At the PBEsol level, antisite disorder in MoSi2 (I4/mmm) (long-range order parameter 0.76, where 1 is ordered and 0 random) shows a typical dNN(Mo–Mo) of 3.00 Å, a typical distance d(Mo–Si) to the closest Si atom of 2.53 Å and a typical dNN(Si–Si) of 2.52 Å.
At the PBEsol level, chemical (antisite) disorder in Al5Mo (R-3c, no. 167) (long-range order parameter S = 0.74, with 1 fully ordered and 0 fully disordered) shows a typical dNN(Mo–Mo) of 3.73 Å, a typical distance d(Mo–Al) to the closest Al atom of 2.68 Å and a typical dNN(Al–Al) of 2.70 Å.
At the PBEsol level, randomly placed Mo atoms on Ta sites in Ta2N (P-3m1) (3.0 per 100 lattice sites, or 5% of the Ta sites) shows a typical dNN(Mo–Mo) of 3.48 Å, a typical distance d(Mo–N) to the closest N atom of 2.16 Å, a typical distance d(Mo–Ta) to the closest Ta atom of 2.94 Å, a typical dNN(N–N) of 3.04 Å, a typical distance d(N–Ta) to the closest Ta atom of 2.15 Å and a typical dNN(Ta–Ta) of 2.94 Å.
According to PBEsol, randomly distributed Mo vacancies in Al8Mo3 (C2/m, no. 12) (22% of Mo sites, equivalent to 6.1 per 100 total lattice sites) has a typical dNN(Mo–Mo) of 3.36 Å, a typical distance d(Mo–Al) to the closest Al atom of 2.55 Å and a typical dNN(Al–Al) of 2.65 Å.